With r2SCAN, we obtain for a (101)-oriented La2Rh3IrGe4 surface (P-4m2) (terminated by half a plane of La over RhIr) a work function of 3.09 eV.
Calculations on HfZr4N4 (I4/m) with r2SCAN yield a volume of 13.3 Å³ per atom.
With r2SCAN, we obtain for a (101)-oriented SrIr2Ge2 surface (I4/mmm) (terminated by Ge over Ir) a surface energy of 1.38 J/m².
Calculations on interstitial Pd in 2H-MoS2 (P63/mmc) (in the growth that favours it most) with r2SCAN+rVV10 with HSE06 band edges (remark: further charges may be stable) yield a formation energy with Fermi level at valence band top (charge +2) of 1.74 eV, a formation energy with Fermi level at valence band top (charge +1) of 1.36 eV and a formation energy with Fermi level at valence band top (charge 0) of 1.20 eV.
With r2SCAN, we obtain for a (110)-oriented Bi2TiO5 surface (Cmc21) (terminated by Bi over O) a tensile surface stress averaged over directions of -0.3 N/m.
With r2SCAN, we obtain for a random alloy of LaY0.75In0.25O3 (Pnma) a formation energy of -3.52 eV per atom.
Calculations on a (100)-oriented La2IrAgZn surface (P21/m) (terminated by Zn over Ag) with r2SCAN yield a tensile surface stress averaged over directions of -0.1 N/m.
Calculations on the P_Se defect in Ba2B4Se13 (P21/c) (site 4e at 0.04 0.15 0.84) with r2SCAN with HSE06 band edges (remark: further charges may be stable) yield a transition level above valence band (0/-1) of 0.82 eV and a transition level below conduction band (0/-1) of 1.43 eV.